beta-Ga2O3 (space group C2/m), Be on Ga's site next to Ge on Ga's site, charge 0, on the Ga site with 4 O at 1.84 to 1.87 Å
functional: r²SCAN
remark: such values missed their lab check
initial-state O 1s BE shift vs. pristine bulk (one atom, 0.9 Å from defect center): 0.20 eV
initial-state O 1s BE shift vs. pristine bulk (one atom, 2.2 Å from defect center): -0.71 eV
initial-state O 1s BE shift vs. pristine bulk (one atom, 2.3 Å from defect center): -0.66 eV
initial-state ΔEB(O 1s), defective minus perfect crystal, for a single atom 2.4 Å from the defect centre (lower signed value of 2 site types there): 0.45 eV
O 1s BE(defective) − BE(pristine), initial state only, single atom, higher-valued of 2 kinds of site at 2.4 Å from the defect centre: 0.68 eV
initial-state O 1s BE shift vs. pristine bulk (one atom, 3.0 Å from defect center): -0.66 eV

α-quartz GeO2 (space group P3121), Ti on Ge's site, charge 0
functional: r²SCAN
remark: such values missed their lab check
initial-state chemical shift of the O 1s binding energy with respect to the defect-free host, averaged over 4 atoms located 1.8 Å from the center of the defect: -0.32 eV
initial-state chemical shift of the Ge 2p binding energy with respect to the defect-free host, averaged over 4 atoms located 3.2 Å from the center of the defect: -0.08 eV
initial-state O 1s core-level binding energy shift relative to the pristine crystal, averaged over 2 atoms at 3.4 Å from the defect center (lower value of 2 inequivalent site types at that distance): -0.07 eV
initial-state O 1s core-level binding energy shift relative to the pristine crystal, averaged over 2 atoms at 3.4 Å from the defect center (higher value of 2 inequivalent site types at that distance): 0.03 eV
initial-state chemical shift of the O 1s binding energy with respect to the defect-free host, averaged over 2 atoms located 3.7 Å from the center of the defect: -0.01 eV
initial-state O 1s BE shift vs. pristine bulk (one atom, 4.1 Å from defect center): -0.02 eV